When SiCl2_ad → SiCl_ad + Cl_ad on TiSi2(021) (C49 phase, Si termination, axes b > c > a) is calculated with harmonic transition-state theory on rev-vdW-DF2 (remark: this method missed its lab check on barriers), the 200 °C forward rate constant, log10(k/s⁻¹) is 8.2, the 300 °C forward rate constant, log10(k/s⁻¹) is 9.0, the 400 °C forward rate constant, log10(k/s⁻¹) is 9.5, the log10 of the reverse reaction rate per site in s⁻¹ at unit coverages and 300 °C is 2.8 and the log10 of the fraction of gas-phase collisions with the surface that lead to reaction at 300 °C is 0.0.
When the elementary step AlH2Cl* + * → AlH2* + Cl* on Al3Ti(110) with Al termination is calculated with rev-vdW-DF2, the breaking Al-Cl bond distance at the TS is 3.03 Å, the rigid-slab imaginary frequency at the first-order saddle point, given as a positive number is 75 cm^-1, the Q_ads^TS (Bader, net) is -1.32 e and the ZPE correction to the forward barrier is -0.04 eV.
We ran scalar-relativistic r2SCAN on a neutral Li atom interacting with a neutral Ge atom in vacuum (lowest unrestricted SCF solution located) and found that its net unpaired electron count at an internuclear distance of 0.7 Å is 1, its net unpaired electron count at an internuclear distance of 0.8 Å is 1, its net unpaired electron count at an internuclear distance of 0.9 Å is 1, its net unpaired electron count at an internuclear distance of 1 Å is 1, its net unpaired electron count at an internuclear distance of 1.1 Å is 1 and its net unpaired electron count at an internuclear distance of 1.2 Å is 1.
When a Ga atom (bonded to 4 O; 3.90 Å from the defect) at interstitial H (charge -1; as H on metal; nearest metals Zn at 1.7 Å, In at 1.9 Å, Zn at 2.7 Å, Ga at 2.9 Å and Zn at 3.4 Å) in amorphous In-Ga-Zn-O (In:Ga:Zn = 1:1:2) is calculated with HSE06 on r2SCAN geometries (remark: such values missed their lab check; a learned potential made the glass; usually not the lowest form at this charge; includes a lasting rearrangement of the glass), the ⁷¹Ga quadrupole coupling C_Q (eQV_zz/h) is 15.5 MHz.
We ran r2SCAN + harmonic transition-state theory on a Si₂Ge-back-bonded Ge dangling bond near the interface of SiO2 with strain-free Si0.25Ge0.75(001) (0.9 Å into the Si0.25Ge0.75 from interface 1, total charge +1, reaction: Ge-H + H on an anion → bare Ge + H2) (remark: one path at one site in one model; only H's modes are counted; no tunnelling; the same calculation in HSE06 missed its lab check) and found that its KIE (kH/kD) of the reverse reaction at 125 °C is 2.0 and its KIE (kH/kD) of the reverse reaction at 400 °C is 2.0.
We ran r2SCAN-D4//ωB97X-D3(BJ) on the gas-phase reaction Hf(CH3O)3Cp + SiH3NHSiH3 → Hf(N(SiH3)2)(CH3O)2Cp + CH3OH (second reactant: a molecular model of an imide bridge; surface modeled: silicon nitride) (remark: not checked against measurements) and found that its enthalpy change from reactants to products at 298 K is 37.5 kJ/mol.
We ran transition-state theory on ωB97M-V//r2SCAN+rVV10 on the reaction [C5H7O2]* + Mo(NtBu)2(NMe2)2 → NMe2* + [C5H7O2]Mo(NtBu)2(NMe2) (Mo(NtBu)2(NMe2)2 = bis(tert-butylimido)bis(dimethylamido)molybdenum) at a full inhibitor layer of acetylacetone (enol) (bound by Hacac + NH2* → C5H7O2* + NH3; 3.4 per nm²), less one molecule per cell, on NH2/NH-terminated amorphous Si3N4 (4.3 NH2/nm², 4.3 NH/nm²) (1.16 nm² slab cell, gas phase at 10 Pa) (remark: not checked against measurements; crowded by its periodic images; from a constrained structure, not a true saddle; its edge-sharing tetrahedra may be unusually reactive; one patch of a glass that a learned potential made; the final products' energy is unknown; the slab has a lower form; with estimated vibrations) and found that its log10(r_net / s⁻¹) per site at 150 °C, competing reactions neglected is -47.4, its log10(r_net / s⁻¹) per site at 250 °C, competing reactions neglected is -39.3 and its log10(r_net / s⁻¹) per site at 350 °C, competing reactions neglected is -33.8.
When an In atom (bonded to 5 O; 2.33 Å from the defect) at an O vacancy (charge +2; the missing O was bonded to 2 In, 1 Ga and 1 Zn; nearest metals In at 2.3 Å, In at 2.3 Å, Zn at 2.5 Å, Ga at 2.9 Å and Ga at 3.2 Å) in InGaZnO4 (amorphous) is calculated with r²SCAN (remark: not checked against measurements; a learned potential made the glass; without the cell's charged background, about 0.2 eV higher per unit of positive charge; with the core hole its sign may differ), the In 1s binding energy shift in the initial-state approximation, relative to the In mean in the pristine film is 0.43 eV and the initial-state In 1s core-level binding energy shift relative to the same atom in the defect-free structure is 0.16 eV.
When a neutral Ar atom interacting with a neutral La atom in vacuum (most stable electronic state found, E = 0 for the dissociated atoms) is calculated with scalar-relativistic ωB97M-V (remark: not checked against measurements), the E_int at R = 0.25 Å is 10374.5 eV, the E_int at R = 0.3 Å is 6737.5 eV, the E_int at R = 0.35 Å is 4538.8 eV, the E_int at R = 0.4 Å is 3191.2 eV, the E_int at R = 0.45 Å is 2325.7 eV and the E_int at R = 0.5 Å is 1735.3 eV.
When the etch step (*Ge)2(*GeF)SiF + F2(g) → (*Ge)2SiF2 + *GeF2 (F2 breaking the Si-Ge dimer bond) on Si0.5Ge0.5(100)-(2×1) surface, each dimer atom capped by one F (site with one Si atom initially bonded to one F (1.59 Å) and three Ge (2.38, 2.39, 2.46 Å), 1.22 nm² surface cell) is calculated with ωB97M-V//r2SCAN+rVV10 (remark: not checked against measurements; one random arrangement of the alloy), the E(product) − E(separated reactants) is -7.79 eV.
We ran r2SCAN+rVV10 on a substrate-free TiO2 film (tetragonal rutile, P42/mnm) with (100) orientation and 5 layers of cations (bare surfaces) (remark: this method missed its lab check) and found that its interlayer relaxation between cation layers 1 and 2 relative to the bulk (numbered from the surface, averaged over both faces) is -2.3 % and its interlayer relaxation between cation layers 2 and 3 relative to the bulk (numbered from the surface, averaged over both faces) is 1.0 %.
We ran r2SCAN-D4//ωB97X-D3(BJ) on F⁺ fragment ion production via e⁻ + CHFI2 → CHI2 + F⁺ + 2e⁻ in the gas phase and found that its thermochemical onset at 0 K is 21.84 eV.
We ran r2SCAN+rVV10 on one rhodium atom on an unsupported 1H-MoS2 monolayer with two neighbouring columns of sulfur removed (remark: not checked against measurements; leaving the opening costs more) and found that its energy barrier for passing through the monolayer from the landing site is 1.50 eV.
We ran ωB97M-V//ωB97X-D3(BJ) on the gas-phase dissociative ionization e⁻ + SnEt2Cl2 → SnEtCl2⁺ + C2H5 + 2 e⁻ (remark: not checked against measurements) and found that its thermochemical onset at 0 K is 10.37 eV.
We ran GGA-PBEsol on the band of the Ge-H stretch of GeH2 bonded to two Si (the lower in wavenumber of 2 such; one mode per cell) at the reacting site before the step Cl* + H* → HCl(g) (with one atom from each of two neighbouring top atoms that aren't dimerised (SiH-Cl and GeH-H); each site atom also has an outer H) on otherwise H-passivated Si(001)-(2×1) surface (2.4 nm² per periodic cell) (remark: not checked against measurements; rough, from few k-points) and found that its infrared band strength per cell, summed over the two in-plane axes is 230 km/mol.
We ran HSE on nitrogen substituting for oxygen in amorphous indium gallium zinc oxide (In:Ga:Zn = 3:2:1) (site: O, original bonds: O–Ga 1.86 Å, O–Ga 1.95 Å, O–In 2.15 Å) (remark: a learned potential made the glass; not checked against measurements, and a related check on crystals missed; a single hole may be bound too weakly; one site in one model) and found that its (1+/0) level's depth below the conduction band minimum is 0.72 eV, its (0/1-) level's depth below the conduction band minimum is 0.52 eV, its (1+/0) level relative to the valence band maximum is 1.81 eV and its (0/1-) level relative to the valence band maximum is 2.01 eV.